DFT results

LaScO₃/KSb₀.₅Nb₀.₅O₃, coherently strained to (001)-oriented BiAl₀.₂₅Sc₀.₇₅O₃ by a dielectric-dependent hybrid + spin-orbit coupling => hole barrier from the first layer into the second 0.392 eV, calculated first layer's gap 6.208 eV, calculated second layer's gap 4.606 eV
P3̄m1 La₂O₂S(0001) deposited on Cmcm Ta₃N₅(001) by r²SCAN+rVV10 => work of separation 1.60 J/m², shortest distance across 2.03 Å, interface dipole -0.55 eV
interface between largely disordered MgPt and Al₂O₃, interfacial oxygen 4.5 nm⁻² by r²SCAN with HSE06 band edges (remark: a learned potential made the glass; doubtful) => hole barrier 4.001 eV
AlSb/Al₀.₆₈₇₅In₀.₃₁₂₅Sb, coherently strained to (001)-oriented AlSb by HSE06 + spin-orbit coupling => electron barrier from the first layer into the second -0.002 eV, hole barrier from the first layer into the second -0.234 eV, calculated first layer's gap 1.543 eV, calculated second layer's gap 1.307 eV
R3̄m BaGeF₆(112̄0) deposited on Fm3̄m GeTe(111) by r²SCAN+rVV10 => work of separation 0.23 J/m², shortest distance across 2.76 Å, interface dipole -0.02 eV
Pbcn MgTe2O5(001) on I4/mmm SrO2(001) by r²SCAN+rVV10 => work of separation 0.23 J/m², shortest distance across 2.51 Å, interface dipole 0.02 eV
I4̄2m Cu₂CdGeTe₄(110) deposited on P3̄m1 Hf₂N₂S(011̄1) by r²SCAN+rVV10 => work of separation 0.64 J/m², shortest distance across 1.89 Å, interface dipole 0.02 eV
PtTe₂/6H-SiC(0001) Schottky contact by r2SCAN => interface energy 0.92 J/m²
film of P4₂/mnm MoO₂(100) on P2/c ZnWO₄(010) by r²SCAN+rVV10 with HSE06 band edges (remark: this method failed a lab check: a barrier's change between two metals on one substrate) => electron barrier 0.67 eV, hole barrier 3.67 eV
Ta₀.₇La₀.₃O₂.₂ deposited on GaN by dielectric-dependent PBE0 (remark: a learned potential made the glass) => calculated insulator gap 5.727 eV
Au₅Sn/Ga₂AsSb(001) Schottky contact by r2SCAN => interface energy 0.18 J/m²
film of Cd(0001) on Ta₃N₅(110) by r²SCAN+rVV10 (remark: this method failed its lab check) => work of separation 0.74 J/m², work of adhesion (at most twice the metal's surface energy) 0.74 J/m², contact angle 52 degrees
InSb0.625As0.375/Mg0.9375Cd0.0625Te, coherently strained to (110)-oriented InSb0.625As0.375 by HSE06 + spin-orbit coupling (remark: a layer has next to no gap) => hole barrier from the first layer into the second 1.244 eV, calculated first layer's gap -0.033 eV, calculated second layer's gap 2.836 eV
P4/nmm Ta₂Se(001) deposited on F4̄3m CuBr(110) by r²SCAN+rVV10 (remark: this method failed a lab check: work of separation) => work of separation 0.17 J/m²
I4/mmm Ba₂SnO₄(001) deposited on Fm3̄m NiO(100) by r²SCAN+rVV10 with HSE06 band edges => valence offset (film less substrate) -0.86 eV, conduction offset (film less substrate) -1.06 eV
In₂Ti₂O₇ deposited on Si by r2SCAN (remark: a learned potential made the glass; this method failed its lab check) => insulator density 5.030 g/cm³, insulator's optical permittivity 4.481